Simulation summary

Crystal; Space group; System; Method; Remark; Surface energy [J/m2]; lab value
tetragonal Cl2 Cs2 F4 Rh1; I4/mmm; (100) facet, thickness t = 6.9 Å; PBEsol; -; 0.13; -
Y3Sn7; Cmmm; (100) surface, 8.7 Å film; r2SCAN+SOC; doubtful: it includes the strain energy of another functional's geometry; 0.74; -
orthorhombic zirconium platinum nitride Zr3PtN; Cmcm; (110) facet, thickness t = 6.4 Å; PBEsol; -; 2.17; -
monoclinic scandium indium selenide Sc3In2Se6; C2/m; (010) facet, thickness t = 11.5 Å; LDA; doubtful: it includes the strain energy of another functional's geometry; 0.92; -
Pt; I4/mmm; (110) surface, 7.1 Å film; LDA; doubtful: it includes the strain energy of another functional's geometry; 1.99; Pt (Fm-3m): mean surface energy 2.28 J/m² (at the melting point)
monoclinic nickel metasilicate; C2/c; (001) facet, thickness t = 7.3 Å; PET-OMat-S (machine-learned potential); doubtful: the cells may differ in a second way, such as a distortion that only some of them made, so their differences needn't come from the stated change; 1.24; -
tetragonal intermetallic Ru2NiCu; P4/mmm; (110) facet, thickness t = 9.0 Å; SevenNet-l3i5 (machine-learned potential); -; 2.23; -
monoclinic intermetallic Mg2Ir3Zn6; C2/m; (001) facet, thickness t = 9.5 Å; PBEsol; -; 1.63; -
tetragonal scandium iron germanide ScFeGe; I4/mmm; (100) facet, thickness t = 7.8 Å; SevenNet-0 (machine-learned potential); -; 1.47; -
cubic rubidium zirconium bromide Rb2ZrBr6; Fm-3m; (111) facet, thickness t = 18.4 Å; PBEsol; -; 0.06; -
orthorhombic perovskite scandium aluminate; -; (100) facet, thickness t = 5.2 Å; HSE06; -; 1.64; -
Ca6Sn2O; Fm-3m; (111) surface, 5.6 Å film; PBEsol+D3(BJ); doubtful: it includes the strain energy of another functional's geometry; 1.08; -